Simulation summary

Within LMBJ, SrCa$_2$Mg$_6$N$_6$ (P$\bar{3}$1m) (remark: doubtful) is found to have a CBM effective mass of 0.67 mₑ. Within AK13, In$_2$AlP$_2$N (Cm) is found to have a CBM effective mass of 0.17 mₑ. Cs$_3$RbAu$_2$P$_2$ (Pm) was studied in r²SCAN, where its CBM effective mass equals 0.42 mₑ. HgIn$_2$Te$_2$Se$_2$ (P2) was studied in HSE12, where its CBM effective mass equals 0.13 mₑ. ordered Cd$_{0.8}$Zn$_{0.2}$Te (R3m) was studied in r²SCAN, where its CBM effective mass equals 0.10 mₑ. Within mBEEF, Hg2Cd2Se2TeS (P1) is found to have a CBM effective mass of 0.04 mₑ. Within AK13, Ag$_2$CdZrO$_4$ (I$\bar{4}$) is found to have a CBM effective mass of 0.59 mₑ. CsSnSb (P3m1) was studied in TM (remark: doubtful: the gap is so narrow that the bands may be inverted), where its CBM effective mass equals 0.45 mₑ.